Within r²SCAN+rVV10, Si30.9Ca7.3Mg4.7O23.4N33.7 glass (remark: a learned potential made the glass; this method failed its lab check; its conductivities tend to be low) is found to have an Allen-Feldman thermal conductivity at 300 K of 1.08 W/(m·K) and an α(300 K) of 0.519 mm²/s. Hf30.3Sc6.7O47.9N15.1 glass was studied in r²SCAN+rVV10 (remark: a learned potential made the glass; this method failed its lab check; its conductivities tend to be low), where its κAF at 100 K equals 0.402 W/(m·K), its κAF at 150 K equals 0.555 W/(m·K), its κAF at 200 K equals 0.672 W/(m·K), its κAF at 250 K equals 0.758 W/(m·K), its κAF at 400 K equals 0.897 W/(m·K) and its κAF at 500 K equals 0.940 W/(m·K). Hf23.4Al8La1.7Si1.7O65 glass was studied in r²SCAN+rVV10 (remark: a learned potential made the glass), where its mass density equals 7.645 g/cm^3, its Young's modulus equals 135.656 GPa, its average cation coordination equals 5.844, its mean bond length equals 2.058 Å and its energy of formation from the elements equals -3.582 eV atom⁻¹. Within r²SCAN+rVV10, amorphous Sn56Al31Mg13 oxide (remark: a learned potential made the glass) is found to have a mass density of 5.384 g/cm^3, a Young's modulus of 133.768 GPa, an average cation coordination of 5.369, a mean bond length of 1.989 Å and an energy of formation from the elements of -2.278 eV atom⁻¹. Within r2SCAN meta-GGA, FeBP glass (atomic ratio Fe:B:P = 74:8:18) (remark: a learned potential made the glass) is found to have a harmonic phonon specific heat at 500 K of 0.498 J/g·K and a harmonic phonon specific heat at 600 K of 0.505 J/g·K. GeSe glass (atomic ratio Ge:Se = 21:79) was studied in r²SCAN+rVV10 (remark: a learned potential made the glass), where its ⟨Z*⟩ of Ge equals 2.36 e and its ⟨Z*⟩ of Se equals -0.63 e. In32.2Sn4.4Zn3.2O60.2 glass was studied in r²SCAN+rVV10 (remark: a learned potential made the glass; this method failed its lab check; its conductivities tend to be low), where its Allen-Feldman thermal conductivity at 300 K equals 0.788 W/(m·K) and its α(300 K) equals 0.316 mm²/s. Zn26.5W7.9Ge5.1O60.5 glass was studied in r²SCAN+rVV10 (remark: a learned potential made the glass; this method failed its lab check; its conductivities tend to be low), where its Allen-Feldman thermal conductivity at 300 K equals 0.614 W/(m·K) and its α(300 K) equals 0.252 mm²/s. Within r²SCAN with HSE06's shift, Bi21.1Nb13.5O65.4 glass (remark: a learned potential made the glass) is found to have a calculated Tauc gap of 3.688 eV and a refractive index at 633 nm of 2.183. Within r2SCAN meta-GGA, amorphous Fe52Co28Zr20 (remark: a learned potential made the glass; some cells are partly ordered) is found to have a harmonic phonon specific heat at 500 K of 0.381 J/g·K and a harmonic phonon specific heat at 600 K of 0.384 J/g·K. Within r²SCAN+rVV10, GeAsSe glass (atomic ratio Ge:As:Se = 11:19:70) (remark: a learned potential made the glass) is found to have a mass density of 4.26 g/cm^3. Within r²SCAN+rVV10, Zr24.3Y10.9O64.9 glass (remark: a learned potential made the glass) is found to have a Cahill-Pohl lower limit to the thermal conductivity at 300 K of 1.0 W/(m·K), a Cahill-Pohl lower limit to the thermal conductivity at high T of 1.2 W/(m·K), a longitudinal sound velocity vl of 5.65 km/s and a transverse sound velocity of 2.92 km/s.